Calculated properties

Within DFT-HSE06, ordered PdAl0.875Ga0.125 [I4/mmm, #139] (closely spaced dopants) (remark: doubtful: it includes the strain energy of another functional's geometry) is found to have a pair interaction energy E_int (negative values indicate attraction) of -0.003 eV.
Within DFT-r2SCAN, NiB [Cmcm] is found to have a D(E) averaged from about 0.4 eV below to about 0.4 eV above EF of 0.293 states/eV per atom.
Within rev-vdW-DF2, a (101) film of Ca5Ag4Zn (about 7 Å thick ({510} on the underlying cubic axes), with Au for the outermost Ag) is found to have a work function Φ of 3.44 eV.
A substitutional tantalum impurity at the zirconium site (TaZr) (12-fold site) in Zr5Te4 [I4/m, #87] (doped with 4% tantalum) was studied in DFT-r2SCAN, where its D(E) averaged from about 0.4 eV below to about 0.4 eV above EF equals 0.592 states/eV per atom.
MgPt4Pd4(110) surface [I4/mmm, #139] (11.8 Å thin film) was studied in DFT-PBEsol, where its surface energy σ equals 2.12 J m-2.
Within DFT (LDA), Au substituting for Ir in ZrIr2Zn [Fm-3m] (1 in 16) (remark: doubtful: it includes the strain energy of another functional's geometry) is found to have a ΔE_sub of 1.13 eV.
A substitutional phosphorus impurity at the oxygen site (PO) (site 2 of 3) in KLaTi2O6 [Imm2, #44] (sublattice concentration 1/24) was studied in WC, where its net spin magnetic moment per cell equals 1 μ_B and its maximum local spin moment equals 0.653 μ_B.
Within MACE-MPA-0 (machine-learned potential), a neutral tellurium vacancy (VTe) (site 3 of 6) in Mg2HgZn3Te6 [P3m1, #156] (36-atom simulation cell, with respect to the elemental phases) is found to have a formation enthalpy of 1.04 eV.
Ag3Br2Cl2(110) surface [P-1, #2] (9.2 Å thin film) was studied in DFT-r2SCAN, where its calculated electronic band gap equals 0.00 eV.
A neutral indium vacancy (VIn) in Y10In3Te3 [P-62m, #189] (32-atom simulation cell, with respect to the elemental phases) was studied in DFT-PBEsol, where its formation enthalpy equals 2.78 eV.
A sheet of HfS2 [R-3m] (1 layer) was studied in DFT (LDA), where its ionization energy equals 6.53 eV.
A substitutional cadmium impurity at the indium site (CdIn) in LaNiIn [P31m, #157] (sublattice concentration 1/9) was studied in DFT-HSE06, where its ΔE_sub equals 0.53 eV.